r2SCAN+rVV10 predicts that Ba$_{4}$BiAsO in Cmcm, orthorhombic has an elastic modulus c$_{44}$ of 13.0 GPa, an elastic modulus c$_{55}$ of 28.7 GPa and an elastic modulus c$_{66}$ of 19.1 GPa.
r2SCAN meta-GGA predicts that Tb$_{3}$Rh$_{3}$Ga$_{8}$ in Immm, orthorhombic has a minimum Rh–Ga interatomic distance of 2.53 Å, a minimum Tb–Rh interatomic distance of 2.96 Å and a minimum Tb–Ga interatomic distance of 3.03 Å.
r2SCAN+rVV10 gives BaSrMnS$_{3}$ in Pnma, orthorhombic an elastic shear modulus of 28.9 GPa, a modulus of elasticity of 73.0 GPa, a Poisson's ratio ν of 0.26, a calculated density of 4.11 g/cm³, a bulk modulus of 51.3 GPa and a Ranganathan–Ostoja-Starzewski anisotropy index of 0.05.
r2SCAN+U predicts that In$_{2}$CrF$_{4}$ in I4/mmm, tetragonal has a number of electrons in occupied 2p states per F atom of 5.6 and a F 2p-band center vs. E$_{F}$ (occupied states) of -7.13 eV.
r2SCAN meta-GGA predicts that Ca2ScAlSe5 in Cmc21 has a magnitude of the Al quadrupole coupling constant of 5.20 MHz and an Al NQR frequency ν$_{NQR}$ (highest line) of 1.46 MHz.
r2SCAN meta-GGA predicts that V4Mo3Pt in P4/mmm has a number of electrons in occupied 3d states per V atom of 3.8, a V 3d-band center vs. E$_{F}$ (occupied states) of -2.09 eV, a number of electrons in occupied 4d states per Mo atom of 5.4, a Mo 4d-band center vs. E$_{F}$ (occupied states) of -2.44 eV, a number of electrons in occupied 5d states per Pt atom of 8.7 and a Pt 5d-band center vs. E$_{F}$ (occupied states) of -4.79 eV.
r2SCAN meta-GGA gives ErRhGa in Pnma, orthorhombic a Fermi-level DOS projected onto Er 5d orbitals (per eV per Er atom) of 0.56, a Fermi-level DOS projected onto Rh 4d orbitals (per eV per Rh atom) of 0.40, a Fermi-level DOS projected onto Ga 4s orbitals (per eV per Ga atom) of 0.039 and a Fermi-level DOS projected onto Ga 4p orbitals (per eV per Ga atom) of 0.49.
r2SCAN meta-GGA predicts that SrSn in Cmcm, orthorhombic has a volume-specific absorption cross-section σ$_{abs}$/V of a small sphere in H₂O (400–700 nm) of 13 μm²/μm³ and a volume-specific absorption cross-section σ$_{abs}$/V of a small sphere in H₂O (700–1350 nm) of 4.1 μm²/μm³.